Simulation summary

Crystal & Space group & System & Method & Work function [eV] & lab value \\
\hline
BaPt & P63/mmc & (0001) surface, ending in half a plane of Pt over Ba & r2SCAN & 2.7 & - \\
La2InGa & P4/mmm & (100) surface, ending in InGa over 2 La & r2SCAN & 4.2 & - \\
In8SbAs7 & F-43m & (111) surface, ending in half a plane of In over In & r²SCAN+rVV10 & 4.8 & - \\
tetragonal MgPt5P & P4/mmm, no. 123 & (101) slab, top layer a half layer of Pt, then Pt and Pt & r2SCAN & 4.9 & - \\
hexagonal TaMnGe & P-62m, no. 189 & (10-10) slab, top layer a half layer of Mn, then Ge & r2SCAN & 4.2 & - \\
rhombohedral Sc4SeS2 & R-3m, no. 166 & (10-11) slab, top layer Sc, then S and Sc & r2SCAN & 2.8 & - \\
orthorhombic BaPd4B & Pnma, no. 62 & (100) slab, top layer Ba, then 2 Pd & r2SCAN & 3.1 & - \\
monoclinic Mg4Ag2In5 & P2/m, no. 10 & (100) slab, top layer a half layer of In, then Mg & r2SCAN & 4.0 & - \\
tetragonal LaIr2Ge2 & P4/nmm, no. 129 & (001) slab, top layer Ge, then 2 Ir & r2SCAN & 5.0 & - \\
monoclinic Cu3O2(AsF6) & C2/m, no. 12 & (110) slab, top layer a half layer of F, then 2 F & r²SCAN+rVV10 & 6.2 & - \\
orthorhombic Ba2Cu3P4 & Ibam, no. 72 & (010) slab, top layer Ba, then P & r2SCAN & 2.4 & - \\
BaCu2Si & R-3m & (0001) surface, ending in half a plane of Ba over Cu & r2SCAN & 2.2 & - \\
TiO & P-62m & (10-10) surface, ending in O over Ti & r2SCAN & 4.0 & TiO (phase not stated): work function = 4.7 eV (photoemission spectroscopy) \\
Ba5Bi3O & I4/mcm & (001) surface, ending in 0.5 Ba (out of 2 Ba) over BaBi2 & r²SCAN+rVV10 & 1.9 & - \\
tetragonal LaMnSiN & P4/nmm, no. 129 & (100) slab, top layer LaMnSiN, then LaMnSiN & r2SCAN & 3.3 & - \\
orthorhombic Sc7GeS5 & Cmcm, no. 63 & (130) slab, top layer ScGe, then 2 Sc and 2 S & r2SCAN & 3.1 & - \\
tetragonal Sc5IrIn4 & P4/mmm, no. 123 & (100) slab, top layer 5 Sc, then IrIn4 & r2SCAN & 3.2 & - \\
hexagonal HoIrIn & P-62m, no. 189 & (0001) slab, top layer Ho3Ir, then Ir2In3 & r2SCAN & 3.3 & - \\
orthorhombic CaPtO3 & Cmcm, no. 63 & (100) slab, top layer CaPtO3, then CaPtO3 & r2SCAN & 4.8 & - \\
tetragonal YZn12 & I4/mmm, no. 139 & (101) slab, top layer a half layer of Zn, then YZn4 & r2SCAN & 4.0 & - \\
rhombohedral Sr7Ru6O21 & R3, no. 146 & (0001) slab, top layer Sr, then 3 O & r2SCAN & 4.0 & - \\
tetragonal CdIn2SnAs4 & I-42m, no. 121 & (101) slab, top layer Cd, then As & r²SCAN+rVV10 & 4.0 & - \\
L21 Ni2TiGa & - & (111) slab, top layer a half layer of Ni, then Ga & r2SCAN & 4.3 & - \\
monoclinic IrPt3Si4 & Pm, no. 6 & (001) slab, top layer Si, then Pt and Ir & r2SCAN & 4.6 & - \\